First-principles data

At the r²SCAN level, Ca3Pd8Sb in R3m, #160 shows a mean Bader basin volume (Ca) of 13.3 Å³, a mean Bader basin volume (Pd) of 20.1 Å³ and a mean Bader basin volume (Sb) of 24.9 Å³.

According to r²SCAN, güggenite (Cu2MgO3) has a mean Bader basin volume (Cu) of 9.7 Å³, a mean Bader basin volume (Mg) of 4.6 Å³ and a mean Bader basin volume (O) of 11.9 Å³.

At the r²SCAN level, LaMg4Al2 in Cmmm, #65 shows a mean Bader basin volume (La) of 26.2 Å³, a mean Bader basin volume (Mg) of 14.2 Å³ and a mean Bader basin volume (Al) of 41.6 Å³.

According to r²SCAN+U, SrCoSeO6 in C2, #5 has a mean Bader basin volume (Sr) of 17.4 Å³, a mean Bader basin volume (Co) of 6.7 Å³, a mean Bader basin volume (Se) of 6.3 Å³ and a mean Bader basin volume (O) of 13.4 Å³.

At the r²SCAN level, MnCoZnGa in I-42m shows a mean Bader basin volume (Mn) of 11.7 Å³, a mean Bader basin volume (Co) of 13.1 Å³, a mean Bader basin volume (Zn) of 12.5 Å³ and a mean Bader basin volume (Ga) of 14.1 Å³.

At the r²SCAN level, PrCoGe2 in Cmcm, #63 shows a mean Bader basin volume (Pr) of 20.3 Å³, a mean Bader basin volume (Co) of 14.3 Å³ and a mean Bader basin volume (Ge) of 20.4 Å³.

According to r²SCAN+U, FePO4 in P-1, #2 has a mean Bader basin volume (Fe) of 8.8 Å³, a mean Bader basin volume (P) of 2.8 Å³ and a mean Bader basin volume (O) of 15.8 Å³.

At the r²SCAN level, Ti2BiS in R-3m, #166 shows a mean Bader basin volume (Ti) of 11.1 Å³, a mean Bader basin volume (Bi) of 31.7 Å³ and a mean Bader basin volume (S) of 21.1 Å³.